Calculated properties

Crystal  Space group  Case  Method  Remark  Result  measured
hexagonal germanium(II) bromide  P6₃mc  -  HSE06  -  calculated energy gap 2.93 eV  -
hexagonal V₃Se₂Te₄  P-6m2  -  HSE06  -  total magnetic moment per atom 0.34 μ_B/atom  -
tetragonal K₅AuO₂Se  P4/mmm  -  MACE-MPA-0 (machine-learned potential)  without LO-TO splitting  top zone-centre optical mode 567 cm-1  -
PdTe  Fm-3m  -  rSCAN  -  formation energy -0.27 eV per atom  PdTe (P63/mmc): formation enthalpy = -39 kJ/mol, or -0.2 eV/atom (298 K)
orthorhombic PbHgSeTe  Pmm2  -  GGA-PBEsol  -  formation energy -0.14 eV per atom  -
cubic EuAg₄Sn  F-43m  -  HSE06  -  total magnetic moment per atom 1.17 μ_B/atom  -
hexagonal nickel(IV) oxide  P6₃mc  -  LDA  -  modulus of rigidity (Hill average) 55.08 GPa; Hill-averaged Young's modulus 138.9 GPa; elastic modulus C11 393.4 GPa; elastic modulus C12 113.9 GPa; elastic modulus C13 34.46 GPa  -
orthorhombic Ni₂CuAl₅  Imm2  keeping the Ni₂AgAl₅ lattice  BEEF-vdW  -  density of states within about 0.2 eV of the Fermi energy 0.456 states/eV per atom  -
tetragonal ordered CsBaP₀.₅As₀.₅  P4mm  -  PBEsol+D3(BJ)  -  calculated lowest direct bandgap 0.949 eV  -
WMo3Se3Te5  P3m1  +3% biaxial strain in the (0001) plane, other dimensions held  rev-vdW-DF2  -  average in-plane stress (σxx + σyy)/2 (tensile > 0) 4.634 GPa  -
CBr2Se4  Pna21  +1.5% uniaxial strain along [010]  HSE06+D3  -  calculated lowest direct bandgap 2.686 eV; E(ε) − E(0) -0.012 meV/atom; tension-positive uniaxial stress 0.075 GPa  -
trigonal KMnVF₆  P312  -2% isotropic strain within the (0001) plane  PBEsol+DMFT  -  maximum PM-phase persistent d-shell moment 4.914 Bohr magnetons; maximum equal-time d-shell moment 4.923 Bohr magnetons  -
tetragonal Pt₈Zr  I4/mmm  -  v2-sregTM  -  calculated energy gap 0.00 eV  -
triclinic SrAsP₂  P-1  -  r²SCAN  -  formation energy -0.74 eV per atom  -
triclinic AlAsSSe₃  P1  uniaxial strain ε = +0.8% along [010]  HSE06  -  unit cell dimension a 5.924 Å; unit cell dimension b 6.067 Å; c-axis length 6.220 Å; mass per unit volume 3.701 g/cm^3; mean NN distance 2.273 Å; shortest bond length from As to its first coordination sphere 2.190 Å  -
monoclinic Ag₅Mg₃  C2/m  -  r²SCAN  -  density of states within about 0.2 eV of the Fermi energy 0.278 states/eV per atom  -
tetragonal HfGeS₄  I4₁/a  -  GGA-PBEsol  -  volume 18.8 A^3/atom  -
hexagonal Hf₆ZnBi₂  P-62m  -  LDA  -  density of states within about 0.2 eV of the Fermi energy 0.447 states/eV per atom  -
LaFI2  P63/mmc  -  SevenNet-l3i5+D3(BJ) (machine-learned potential)  -  volume 30.2 A^3/atom  -
tetragonal FeCo₅Li₂  I4/mmm  uniaxial strain ε = -2.4% along [100]  r²SCAN  -  total magnetic moment per atom 1.36 μ_B/atom  -
orthorhombic Pb₃SnS₄  Pmn2₁  -  r²SCAN  -  calculated energy gap 0.61 eV  -
Ti₂GaC MAX phase  -  uniaxial strain ε = -2.4% along [0001]  MS2  -  density of states within about 0.2 eV of the Fermi energy 0.333 states/eV per atom  -
tetragonal Nb₃Ru₄Cu  I4/mmm  -  PET-OMat-S (machine-learned potential)  -  elastic modulus C44 87.94 GPa; Poisson's ratio (Voigt–Reuss–Hill average) 0.344; longitudinal acoustic velocity (polycrystalline average) 5.612 km/s; polycrystalline shear wave velocity 2.739 km/s; Debye temperature derived from elastic moduli 368.4 K  -
rhombohedral Au₄In₃Sn₃Sb₂  R3m  -0.5% isotropic strain within the (0001) plane  GGA-PBEsol  -  volume 24.5 A^3/atom  -